Q: What does DFT (r2SCAN) give for Cd3GeO5 (P2_1, monoclinic)?
A: The bulk modulus is 121 GPa.